First-principles data

r2SCAN+U run on FeSbO2F2 (301) in C2/c, #15, terminated by FeSbO2F2 over FeSbO2F2 finished: local magnetic moment of the topmost Fe atoms = 3.76 Bohr magnetons
DFT-r2SCAN run on cubic Laves phase SrPt2 (111), terminated by half a plane of Pt over Sr finished: surface energy per unit area = 1.16 J/m²
DFT-HSE06 run on 2H-tungsten disulfide in P63/mmc, #194, N-Nb pair (N_S–Nb_W) finished: (-/0) charge transition level above the VBM = 0.25 eV, (-/0) charge transition level below the CBM = 1.26 eV, (2-/-) charge transition level above the VBM = 0.79 eV, (2-/-) charge transition level below the CBM = 0.72 eV
r2SCAN with HSE06 band edges run on BaInGaF6 in P3m1, F vacancy, site 3d at 0.51 0.49 0.9 finished: number of unpaired spins in charge state +1 = 0.00, number of unpaired spins in charge state 0 = 1, number of unpaired spins in charge state -1 = 0.00
DFT-r2SCAN run on La3AlO6 (010) in Cmc21, #36, terminated by 2 O over O finished: surface energy per unit area = 1.33 J/m²
DFT-HSE06 run on Na2Cu4S3 in C2/m, #12, S-site N (N_S), lattice site 4i, frac. coords [0.35, 0, 0.46] finished: (-/0) charge transition level above the VBM = 0.03 eV, (-/0) charge transition level below the CBM = 0.74 eV
DFT-r2SCAN run on Ca2RhZn3 (10-11) in R-3m, #166, terminated by half a plane of Zn over Ca finished: surface relaxation Δz of the outer Zn atoms (relative to the slab center, outward positive) = -0.31 Å
DFT-HSE06 run on Sr2Ca(BO3)2 in R-3m, #166, O-site vacancy (V_O) (remark: further charges may be stable; The perfect crystal gains by a distortion that a defect or a carrier set off in another calculation, so it is probably unstable at 0 K, and these numbers are for the undistorted form) finished: (+/2+) charge transition level above the VBM = 2.81 eV, (+/2+) charge transition level below the CBM = 2.41 eV, (0/+) charge transition level above the VBM = 3.04 eV, (0/+) charge transition level below the CBM = 2.18 eV